Simulation summary

B2GP-PLYP-D3(BJ)//ωB97X-D3(BJ) predicts that gaseous SeHCl (name: chlorohydridoselenium) has an adiabatic electron affinity (AEA) of 1.70 eV.

B2GP-PLYP-D3(BJ)//ωB97X-D3(BJ) predicts that gaseous AlMe2(NEt2) (name: (diethylamido)dimethylaluminium) (remark: not checked against measurements; the ion is at best metastable) has an adiabatic electron affinity (AEA) of -0.27 eV and a negative-ion vertical detachment energy of 0.41 eV.

r2SCAN-D4//ωB97X-D3(BJ) predicts that gaseous IrOCl3 (name: trichlorooxoiridium) (remark: not checked against measurements; a ground state's spin is unsure) has an adiabatic electron affinity (AEA) of 3.55 eV.

ωB97M-V//ωB97X-D3(BJ) predicts that gaseous TaCl3(OH) (name: trichloro(hydroxo)tantalum) (remark: not checked against measurements; spin-contaminated) has an adiabatic electron affinity (AEA) of 1.66 eV and a negative-ion vertical detachment energy of 2.62 eV.